Simulation summary

According to r2SCAN+rVV10, tetrakis(dimethylamido)molybdenum adsorbed on a full inhibitor layer of butanethiol (bound by BuSH → C4H9S* + ½ H2; 5.6 per nm²) on TiN(100) (clean surface) (1.78 nm² cell) (remark: the reference layer relaxed to a lower form) has a closest H···H contact between the adsorbed molecule and the inhibitor layer of 2.07 Å, a vertical distance of the precursor's Mo above the undisturbed layer's highest heavy atom of 4.2 Å and a Bader charge of the adsorbate of 0.23 e.
At the r2SCAN+rVV10 level, tetrakis(ethylmethylamido)hafnium adsorbed on a full inhibitor layer of acetic acid (bound by AcOH → C2H3O2* + ½ H2; 7.4 per nm²), less one molecule per cell, on bare tungsten(110) (1.48 nm² cell) shows a closest H···H contact between the adsorbed molecule and the inhibitor layer of 2.13 Å, a vertical distance of the precursor's Hf above the undisturbed layer's highest heavy atom of 4.6 Å and a Bader charge of the adsorbate of 0.01 e.